Simulation summary

Crystal; Symmetry; System; Method; Remark; Result
LaAuSTe; R-3m; -; LDA; doubtful: it includes the strain energy of another functional's geometry; formation energy from the elements -1.20 eV atom⁻¹
Rb2AuH5; I4mm; +3.6% biaxial strain in the (001) plane, other dimensions held; GW (G0W0@r²SCAN); -; calculated electronic band gap 3.84 eV
AlNb2B6; P6/mmm; -; PBEsol; -; electron-phonon resistivity at 300 K 14.5 μΩ-cm
BaCaAu2Bi2; P-3m1; on the lattice of BaCaAu2Sb2; BLYP; -; DOS within ~0.2 eV of E_F 0.117 states/eV per atom
Pt₂AuAl; P4/mmm; -; HSE12; -; volume 15.2 Å³/atom
YLaAl₂Si₂; P3̄m1; -; HSE06; -; "c33 100.5 GPa; c44 71.53 GPa; ν (Hill average) 0.203; polycrystalline P-wave velocity 6.179 km s⁻¹; polycrystalline transverse sound velocity 3.773 km s⁻¹; Debye temperature from elastic wave velocities 446.7 K"
TiRh2; Cmmm; -; PBEsol; -; volume 14.0 Å³/atom
TaMnCoAl; F4̄3m; external pressure of 3 GPa; r2SCAN; -; volume 12.7 Å³/atom
MgHgZn₂S₄; P4̄m2; -; PET-OMAD-S+D3(BJ) (machine-learned potential); -; formation energy from the elements -0.85 eV atom⁻¹
IO₂F; Cc; -; QSGW; -; calculated electronic band gap 5.02 eV
Sn₂Ge₃S₂Se₃; R3m; -; r2SCAN; -; "lattice parameter a 3.950 Å; c-axis lattice parameter 54.56 Å; ρ 5.109 g cm⁻³; mean nearest-neighbour distance 2.659 Å; shortest bond length from S to its first coordination sphere 2.563 Å; longest S bond length in the first coordination shell 3.104 Å"
SrHg₂; Cmmm; -; optB88-vdW; doubtful: the cell's symmetry or starting geometry may have kept it from a lower structure; DOS within ~0.4 eV of E_F 0.601 states/eV per atom
Hf₂AlN; R3̄m; -; r2SCAN; -; volume 15.7 Å³/atom
MgLa₃O; Pm3̄m; -; vdW-DF3-opt2; -; softest optical mode frequency at q = 0 (negative if unstable) 77.04 cm-1
Mg₃Nb₂O₈; C2/m; uniaxially strained by -3% along [001]; PBEsol; -; volume 11.6 Å³/atom
Mo₃C; Immm; -; HSE06; doubtful: it includes the strain energy of another functional's geometry; formation energy from the elements 0.05 eV atom⁻¹